Relaxed structures from a DFT study of these cases:
- Cu on Si's site in CoSi2 (Fm-3m)
- Cu on Co's site in CoSi2 (Fm-3m)
- an added Cu atom in CoSi2 (Fm-3m)

They can include metastable forms and reference structures, such as a clean host or a free molecule. Learned potentials proposed many of the starting structures, and made any amorphous part.

A periodic cell (Co64CuSi128), relaxed in r2SCAN:
193
Lattice="0 10.632 10.632 10.632 0 10.632 10.632 10.632 0" pbc="T T T"
Cu 2.658 2.658 0.028
Co 7.974 7.974 0.004
Si 1.216 1.216 1.328
Si 4.1 4.1 1.328
Si 6.652 6.652 1.332
Si 9.296 9.296 1.332
Co 2.658 2.658 2.57
Co 2.658 0.072 2.659
Co 0.072 2.658 2.659
Co 5.244 2.658 2.659
Co 2.658 5.244 2.659
Si 6.647 3.984 3.987
Si 3.984 6.647 3.987
Si 9.304 6.644 3.984
Si 6.651 6.651 3.984
Si 6.644 9.304 3.984
Si 9.297 9.297 3.984
Si 11.964 9.301 3.987
Si 9.301 11.964 3.987
Si 4.055 1.261 4.051
Si 1.261 4.055 4.051
Si 4.055 4.055 4.051
Si 11.893 11.893 4.051
Co 2.658 2.658 5.21
Co 5.342 5.342 5.339
Co 10.631 5.317 5.318
Co 7.974 7.974 5.314
Co 5.317 10.631 5.318
Co 10.606 10.606 5.339
Si 6.649 1.331 6.65
Si 3.982 3.982 6.634
Si 6.649 3.985 6.65
Si 9.303 3.982 6.646
Si 1.331 6.649 6.65
Si 3.985 6.649 6.65
Si 9.304 6.644 6.645
Si 11.966 6.644 6.646
Si 3.982 9.303 6.646
Si 6.644 9.304 6.645
Si 11.963 9.299 6.65
Si 14.617 9.299 6.65
Si 6.644 11.966 6.646
Si 9.299 11.963 6.65
Si 11.965 11.965 6.634
Si 14.614 11.965 6.634
Si 9.299 14.617 6.65
Si 11.965 14.614 6.634
Si 6.659 6.659 6.66
Si 9.289 9.289 6.66
Co 7.973 0.003 7.974
Co 10.643 2.658 7.984
Co 7.973 5.313 7.974
Co 13.29 5.305 7.984
Co 0.003 7.973 7.974
Co 5.313 7.973 7.974
Co 10.635 7.974 7.974
Co 15.945 7.974 7.974
Co 2.658 10.643 7.984
Co 7.974 10.635 7.974
Co 13.29 10.646 7.963
Co 5.305 13.29 7.984
Co 10.646 13.29 7.963
Co 15.933 13.29 7.963
Co 7.974 15.945 7.974
Co 13.29 15.933 7.963
Si 9.285 1.33 9.299
Si 6.639 3.981 9.3
Si 9.285 3.986 9.299
Si 11.916 4.032 9.271
Si 3.981 6.639 9.3
Si 6.643 6.643 9.305
Si 9.29 6.658 9.293
Si 11.962 6.663 9.299
Si 14.618 6.663 9.299
Si 1.33 9.285 9.299
Si 3.986 9.285 9.299
Si 6.658 9.29 9.293
Si 9.305 9.305 9.305
Si 11.967 9.309 9.3
Si 14.613 9.309 9.3
Si 17.275 9.305 9.305
Si 4.032 11.916 9.271
Si 6.663 11.962 9.299
Si 9.309 11.967 9.3
Si 11.961 11.961 9.305
Si 14.619 11.961 9.305
Si 17.271 11.967 9.3
Si 6.663 14.618 9.299
Si 9.309 14.613 9.3
Si 11.961 14.619 9.305
Si 14.619 14.619 9.305
Si 9.305 17.275 9.305
Si 11.967 17.271 9.3
Co 5.315 5.315 10.63
Co 10.611 5.337 10.614
Co 7.974 7.974 10.636
Co 13.29 7.974 10.641
Co 5.337 10.611 10.614
Co 10.633 10.633 10.63
Co 15.947 10.633 10.63
Co 7.974 13.29 10.641
Co 13.29 13.29 10.631
Co 18.606 13.29 10.641
Co 10.633 15.947 10.63
Co 13.29 18.606 10.641
Si 9.287 3.985 11.966
Si 11.847 4.1 11.96
Si 6.643 6.643 11.965
Si 9.296 6.652 11.964
Si 11.963 6.661 11.966
Si 14.617 6.661 11.966
Si 3.985 9.287 11.966
Si 6.652 9.296 11.964
Si 9.305 9.305 11.965
Si 11.959 9.312 11.962
Si 14.62 9.312 11.962
Si 17.275 9.305 11.965
Si 4.1 11.847 11.96
Si 6.661 11.963 11.966
Si 9.312 11.959 11.962
Si 11.961 11.961 11.96
Si 14.619 11.961 11.96
Si 17.267 11.959 11.962
Si 19.919 11.963 11.966
Si 6.661 14.617 11.966
Si 9.312 14.62 11.962
Si 11.961 14.619 11.96
Si 14.619 14.619 11.96
Si 17.267 14.62 11.962
Si 9.305 17.275 11.965
Si 11.959 17.267 11.962
Si 14.62 17.267 11.962
Si 11.963 19.919 11.966
Co 10.64 7.972 13.292
Co 15.94 7.972 13.292
Co 7.972 10.64 13.292
Co 13.29 10.634 13.291
Co 18.608 10.64 13.292
Co 10.634 13.29 13.291
Co 15.946 13.29 13.291
Co 7.972 15.94 13.292
Co 13.29 15.946 13.291
Co 18.608 15.94 13.292
Co 10.64 18.608 13.292
Co 15.94 18.608 13.292
Si 11.964 6.647 14.619
Si 9.297 6.651 14.616
Si 6.651 9.297 14.616
Si 9.304 9.304 14.616
Si 11.961 9.309 14.62
Si 14.619 9.309 14.62
Si 6.647 11.964 14.619
Si 9.309 11.961 14.62
Si 11.96 11.96 14.62
Si 14.62 11.96 14.62
Si 17.271 11.961 14.62
Si 9.309 14.619 14.62
Si 11.96 14.62 14.62
Si 14.62 14.62 14.62
Si 17.271 14.619 14.62
Si 19.933 14.616 14.619
Si 11.961 17.271 14.62
Si 14.619 17.271 14.62
Si 17.276 17.276 14.616
Si 14.616 19.933 14.619
Co 7.974 7.974 15.946
Co 13.29 7.97 15.941
Co 10.631 10.631 15.95
Co 7.97 13.29 15.941
Co 13.29 13.29 15.95
Co 18.609 13.29 15.941
Co 15.949 15.949 15.95
Co 13.29 18.609 15.941
Co 21.238 15.974 15.971
Co 15.974 21.238 15.971
Si 9.304 9.304 17.277
Si 11.966 9.303 17.278
Si 9.303 11.966 17.278
Si 11.959 11.959 17.264
Si 14.621 11.959 17.264
Si 11.959 14.621 17.264
Si 14.621 14.621 17.264
Si 17.276 14.614 17.278
Si 14.614 17.276 17.278
Si 17.276 17.276 17.277
Si 19.921 17.291 17.292
Si 17.291 19.921 17.292
Si 11.916 11.916 19.903
Si 14.664 14.664 19.903
Si 17.29 17.29 19.925
Si 19.922 19.922 19.925
Co 15.969 15.969 21.246
Co 21.243 21.243 21.246
